Computed values

* orthorhombic ordered ZrSn0.5Ge0.5O4 (Cmmm): GW (G₀W₀@r2SCAN) computed direct gap E_g,dir 3.554 eV